Calculated properties

Calculations on orthorhombic Gd3MnB5Si2 (Cmcm) with PBE+U yield a ΔEf of -0.47 eV/atom.
Calculations on monoclinic ordered SnS1.25Se0.75 (Cm) (ε_[100] = -0.8%, uniaxial) with DFT (PBEsol) yield an electron band mass of 0.36 m0.
Calculations on orthorhombic ordered PbS0.2Se0.8 (Immm) (uniaxial [001] strain of +3.6%, laterally clamped) with DFT (PBE) yield an electron band mass of 0.15 m0.
Calculations on monoclinic ZnCr2O2Se2 (Cm) (non-spin-polarized) with DFT (PBEsol) yield a crystal density of 6.149 g/cm³ and a ⟨dNN⟩ of 2.036 Å.
With DFT-LDA, we obtain for hcp Ir (P63/mmc) (at 20 GPa) a density of electronic states g(E) within roughly 0.2 eV on either side of the Fermi level of 1.043 states/eV per atom.
With DFT (PBE), we obtain for tetragonal ordered Cs0.5Rb0.5Cl0.75Br0.25 (P4mm) (-0.8% (100) biaxial strain) a ΔE vs. the undeformed cell of 0.380 meV/atom and an average in-plane normal stress (+ tensile, − compressive) of -0.216 GPa.
Calculations on calcite CaCO3 (R-3c) with PW91 yield a hole effective mass mh* harmonically averaged over directions of 2.720 m0.
Calculations on cubic K2Se (Fm-3m) (with the lattice vectors of K2Te) with r2SCAN meta-GGA yield an electron band mass of 0.35 m0.
Calculations on tetragonal Cu3In2GaSe6 (P-4m2) (-0.5% (001) biaxial strain) with PBE0 yield a calculated minimum direct energy gap of 1.498 eV.
With DFT (PBEsol), we obtain for monoclinic Mn4FeNiB4 (C2/m) a ⟨dNN⟩ (Mn site, 15-fold coordination) of 2.456 Å.
Calculations on hexagonal PbBi5 (P-62m) (4.5 GPa) with r2SCAN meta-GGA yield an average volume per atom of 29.0 Å³ per atom.
With r2SCAN+D3(BJ), we obtain for monoclinic ordered Hf0.25Ti0.75S2 (Cm) an electron band mass of 0.91 m0.